First-principles data

Within r2SCAN+rVV10, V$_4$Pd [I4/m, no. 87] is found to have a shear modulus μ of 73 GPa and an elastic modulus of 197 GPa.

Within r2SCAN+U, AgCo$_5$O$_8$ [I$\bar{4}$m2, no. 119] is found to have a formation enthalpy of -1.05 eV atom⁻¹.

Ti$_2$AuGa [I$\bar{4}$m2, no. 119] was studied in r²SCAN, where its calculated E$_g$ equals 0.00 eV.

Within r²SCAN, RhAl2Si [Pnma] (no spin) is found to have a mean atomic volume of 15.3 Å³/atom.

K$_2$BaTe$_2$ [P4/nmm, no. 129] was studied in r2SCAN+rVV10, where its bulk elastic modulus equals 21 GPa.

Ta$_4$CrSi$_3$ [I4/mcm, no. 140] was studied in r²SCAN, where its calculated E$_g$ equals 0.00 eV.

The (110) face of LiBSe$_2$O$_8$ [P$\bar{4}$, no. 81] was studied in r²SCAN, where its γ$_{surf}$ equals 0.39 J/m2.

Ca2Sc2O5 [P21/m] was studied in r²SCAN, where its net spin moment equals 0.00 μ_B/atom.

Y$_3$ScP$_4$ [R$\bar{3}$m, no. 166] was studied in r²SCAN, where its mean atomic volume equals 21.9 Å³/atom.

Cu$_2$FeRh$_3$O$_7$ [R3m, no. 160] was studied in HSE06, where its calculated smallest direct gap equals 1.74 eV, its D$_{calc}$ equals 6.78 g/cm3 and its decomposition energy (negative if stable) equals 18 meV per atom.

PtTiS$_2$ [P3m1, no. 156] was studied in r²SCAN, where its net spin moment equals 0.00 μ_B/atom.

Within PBEsol+DMFT at 600 K with a fixed double counting, paramagnetic, Rh3V2O10 [P42/mnm] (double counting: fixed, bands: pbesol, kelvin: 600) is found to have a DMFT spectral gap in the paramagnetic state of 0.0 eV, a ratio of the DMFT effective mass to the band mass of 1.20, a DMFT electronic specific heat coefficient per formula unit of 20.1 mJ/(mol K²), a largest long-lived local moment along one axis in paramagnetic DMFT of 0.20 μ_B and a largest DMFT instantaneous local moment m$_{inst}$ along the spin quantisation axis of 1.51 μ_B.

Within HSE06, Bi$_2$Mn$_2$O$_3$S$_2$ [I$\bar{4}$m2, no. 119] is found to have a calculated smallest direct gap of 2.41 eV.

Within PBEsol+DMFT at 600 K with a fixed double counting, paramagnetic, Ti$_7$MnAl$_{24}$ [P4/mmm, no. 123] (double counting: fixed, bands: pbesol, kelvin: 600) is found to have a DMFT spectral gap in the paramagnetic state of 0.0 eV, a ratio of the DMFT effective mass to the band mass of 1.81, a DMFT electronic specific heat coefficient per formula unit of 71.6 mJ/(mol K²), a long-time local moment from DMFT of 1.86 μ_B and an instantaneous local moment from dynamical mean-field theory of 2.6 μ_B.

Within r2SCAN+rVV10, GeSi$_2$P$_4$ [P$\bar{4}$2m, no. 111] is found to have a net spin moment of 0.00 μ_B/atom.

Within r2SCAN+rVV10, MgB4O6F2 [P41212] is found to have a formation enthalpy of -2.79 eV atom⁻¹.

MnB$_4$O$_7$ [Cmcm, no. 63] was studied in r2SCAN+U, where its calculated E$_g$ equals 5.37 eV.

AgMo(PO$_4$)F$_2$ [Cmcm, no. 63] was studied in r2SCAN+rVV10, where its net spin moment equals 0.00 μ_B/atom.

FeO [C2/c, no. 15] was studied in r2SCAN+U, where its D$_{calc}$ equals 5.67 g/cm3 and its decomposition energy (negative if stable) equals 92 meV per atom. Experimentally, FeO (cubic, Fm-3m) has a density of 5700 kg/m³, or 5.7 g/cm³ (298 K).

Ni2V2O7 [Fdd2] was studied in r2SCAN+U, where its formation enthalpy equals -1.92 eV atom⁻¹.

VPt2Al4 [R-3m] was studied in r²SCAN, where its site magnetic moment (max.) equals 2.15 μ_B, its saturation magnetic polarisation J$_s$ equals 0.27 T, its abs((N_↑ − N_↓)/(N_↑ + N_↓)) at E$_F$ equals 33 % and its energy gain of the FM state over the most stable alternative spin configuration equals 21.1 meV per magnetic atom.

Within r²SCAN, Co$_5$Ge [R32, no. 155] is found to have a net spin moment of 1.37 μ_B/atom.

Within r²SCAN, Ba2FeN [I4/mcm] is found to have a mean atomic volume of 29.8 Å³/atom.

ZrSi$_6$ [Cmcm, no. 63] was studied in r²SCAN, where its D$_{calc}$ equals 3.30 g/cm3, its decomposition energy (negative if stable) equals 56 meV per atom, its atomisation energy per atom equals 5.04 eV atom⁻¹ and its D(E$_F$) equals 0.11 per eV per atom.

Within the RPA on the spins' coupling (on r2SCAN+U's orbitals), Fe$_2$OF$_4$ [P2$_1$/c, no. 14] is found to have an E$_{AFM}$ − E$_{FM}$ (RPA) of -140 meV per magnetic atom.

ZrRuF8 [P2/m] was studied in r2SCAN+rVV10, where its formation enthalpy equals -2.98 eV atom⁻¹.

Within r²SCAN, ErMo$_3$ [P2$_1$/c, no. 14] is found to have a D$_{calc}$ of 9.92 g/cm3, a decomposition energy (negative if stable) of 48 meV per atom and a D(E$_F$) of 0.73 per eV per atom.

Within r²SCAN, Sr3MoTe5 [P63/mcm] is found to have a D$_{calc}$ of 5.87 g/cm3, a decomposition energy (negative if stable) of 184 meV per atom, an atomisation energy per atom of 3.76 eV atom⁻¹ and a D(E$_F$) of 0.06 per eV per atom.

Th2HfTaSb2 [Immm] was studied in r²SCAN, where its shear modulus μ equals 42.8 GPa and its elastic modulus equals 114 GPa.

Within r2SCAN+U, Cs$_2$SrFe$_{12}$O$_{20}$ [Fm$\bar{3}$, no. 202] is found to have an E(trial's own order) − E(lowest order found, collinear or not) of 11.6 meV per magnetic atom, a noncollinear stabilization energy with the crystal structure held fixed of 15.4 meV per magnetic atom, an angle between moments on the nearest non-collinearly aligned neighbours of 130 deg, an energy gain of noncollinear order over the lowest collinear state of 11.6 meV per magnetic atom, a stabilisation energy of non-coplanar magnetic order with respect to the lowest-energy planar or collinear order of 4.1 meV per magnetic atom and an energy of the FM state above the lowest magnetic order (collinear or noncollinear) of 306 meV per magnetic atom.

Within r²SCAN, Ga$_2$N [P2$_1$, no. 4] is found to have a D$_{calc}$ of 6.04 g/cm3, a decomposition energy (negative if stable) of 39 meV per atom, an atomisation energy per atom of 3.89 eV atom⁻¹ and a D(E$_F$) of 0.07 per eV per atom.

Within r2SCAN+rVV10, BiSb$_2$Se$_5$ [C2/m, no. 12] is found to have a calculated E$_g$ of 0.00 eV.